Computed values

| crystal | symmetry | theory | remark | result |
|---|---|---|---|---|
| PaLa₃Sr₂N₆ | No. 12 | DFT-r2SCAN | - | bulk elastic modulus 112 GPa |
| In₄AgPdSr₂ | No. 38 | DFT-r2SCAN | - | 400–700 nm absorption cross section per volume of a sphere in water in the small-particle limit 17 μm²/μm³; 700–1350 nm absorption cross section per volume of a sphere in water in the small-particle limit 6.2 μm²/μm³ |
| IrNi₂ | No. 12 | DFT-r2SCAN | - | per-atom electron population of the occupied Ni(3d) states 8.8; E_F-referenced center of mass of the occupied Ni 3d partial DOS -2.24 eV; per-atom electron population of the occupied Ir(5d) states 8.0; E_F-referenced center of mass of the occupied Ir 5d partial DOS -3.72 eV |
| NpCrNa₂Se₄ | No. 10 | DFT-r2SCAN | - | distance between the nearest chromium and selenium atoms 2.69 Å; distance between the nearest neptunium and selenium atoms 2.87 Å; distance between the nearest sodium and selenium atoms 2.91 Å |
| Ho₅Si₃C | No. 193 | DFT-r2SCAN | - | per-atom electron population of the occupied Ho(5d) states 2.0; per-atom electron population of the occupied Si(3p) states 3.1; E_F-referenced center of mass of the occupied Si 3p partial DOS -1.82 eV; per-atom electron population of the occupied C(2p) states 3.2; E_F-referenced center of mass of the occupied C 2p partial DOS -1.72 eV |
| PuLi₂SbS₄ | No. 10 | r2SCAN shifted to the HSE06 gap | - | refractive index at 589 nm normal to the bc plane 2.83; 589 nm refractive index for polarization 7° off the c-axis 3.10; principal refractive index at 589 nm approximately along b* 3.13 |
| TiCs₂I₅Br | No. 107 | r2SCAN+rVV10 | - | electron DOS mass m_de 2.9 m₀; conduction band effective density of states N_c at 300 K 1.2e+20 per cm³; energy separation between the two lowest conduction bands 0.03 eV; m_h* 1.1 m₀; hole density-of-states effective mass 2.5 m₀; hole effective density of states (Nv) at 300 K 9.9e+19 per cm³ |
| PuAuKSe₃ | No. 63 | r2SCAN+rVV10 shifted to the HSE06 gap | - | calculated absorption threshold measured from the band-gap energy 0.32 eV; direct absorption edge (α = 10 μm⁻¹) 1.29 eV; theoretical maximum power conversion efficiency of a 0.5 μm thick solar cell from direct absorption 11.9 % |
| VCu₂Ra₂F₁₂ | No. 2 | r2SCAN+U | - | energy above hull (E_hull) 2 meV atom⁻¹; theoretical density 5.95 g/cc; ΔH_f (incl. SOC) -3.070 eV/atom |
| Cd₄Ag₃RbF₁₂ | No. 204 | DFT-r2SCAN | - | energy separation between the two highest valence bands 0.00 eV |
| Ag₄GeTe₃ | No. 9 | r2SCAN+rVV10 | - | germanium electric field gradient (V_zz) -6.35 ×10²¹ V/m²; EFG asymmetry parameter η at the Ge site 0.77; magnitude of C_Q(Ge) 30.1 MHz; highest pure quadrupole resonance frequency of germanium 4.76 MHz |
| Ga₄Eu | No. 139 | r2SCAN+U | - | mean Eu spin moment together with the spin it induces in its surroundings 7.02 μ_B |
| CrCl₃·6H₂O | No. 167 | DFT-HSE06 | - | highest Cr on-site moment magnitude within atom-centered spheres 2.45 μ_B |
| Zn₈Cu | No. 139 | DFT-r2SCAN | - | free-carrier plasma frequency 9.52 eV; v_F,rms 12.9 ×10⁵ m/s; ρ_0λ product 7.37 ×10⁻¹⁶ Ω m²; lowest free-carrier plasma energy 9.37 eV; plasma frequency along the direction where it is highest 9.81 eV; resistivity–mean free path product along the best axis 6.97 ×10⁻¹⁶ Ω m² |
| ZnCa₂Sb₂ | No. 62 | r2SCAN+rVV10 | - | per-atom electron population of the occupied Zn(3d) states 10; mean energy of the filled zinc 3d states measured from the valence band edge -7.65 eV; per-atom electron population of the occupied Sb(5s) states 1.8; mean energy of the filled antimony 5s states measured from the valence band edge -9.39 eV; per-atom electron population of the occupied Sb(5p) states 4.8; mean energy of the filled antimony 5p states measured from the valence band edge -2.32 eV |
| ZnCu₂Ni | No. 123 | DFT-r2SCAN | metallic, and in good metals electrons carry most of the heat | electronic thermal conductivity from the Wiedemann–Franz law at 300 K 180 W/mK; K/G 2.40; longitudinal sound velocity v_L 5.36 km s⁻¹; speed of sound (transverse waves) 2.77 km s⁻¹; mean sound speed 3.10 km s⁻¹; Debye characteristic temperature 409 K; minimal lattice thermal conductivity (k_min) 1.2 W/mK |